Computed values

gas-phase protolysis MoCp2Cl2 + N2H4 → Mo(NH2NH)CpCl2 + CpH
functional: ωB97M-V//ωB97X-D3(BJ)
remark: this method missed its lab check on activation energies; a far lower saddle may exist
transition-state enthalpy at 298 K (relative to the separated reactants, triplet path, step 2 of 2): 83.3 kJ/mol

GaP (F-43m) with Te on 6.25% of the P sites (1.5×10²¹ cm⁻³), periodic array of neutral dopants, at the undoped r2SCAN lattice, no spin-orbit coupling
functional: TASK on r²SCAN geometries
remark: not checked against measurements
band velocity relative to the undoped band's (corrected for the array's band folding, at the Fermi surface): 1.02
spectral weight kept by the unfolded band (at the Fermi surface): 93 %
share of the band on Te (at the Fermi surface): 3.2 %
share of the band on the replaced atom before doping (at the Fermi surface): 2.5 %

HCOO on Ir(211) in the presence of preadsorbed acac (1.6 ligands/nm²), 1.82 nm² cell, acac: acetylacetonate
functional: r²SCAN+rVV10//rev-vdW-DF2
remark: the same calculation in rev-vdW-DF2 missed its lab check on clean surfaces; the layer rearranges into a lower form than its reference; the search may have missed a lower arrangement of the layer
formation energy (against H2O(g), CH4(g) and H2(g)): 0.50 eV

CHCCHCCO adsorbed on Rh(100)
functional: r²SCAN+rVV10//rev-vdW-DF2
remark: the same calculation in rev-vdW-DF2 missed its lab check on binding energies
harmonic free energy of adsorption at 10 Pa (200 °C): -4.97 eV
harmonic free energy of adsorption at 10 Pa (300 °C): -4.65 eV
harmonic free energy of adsorption at 10 Pa (400 °C): -4.33 eV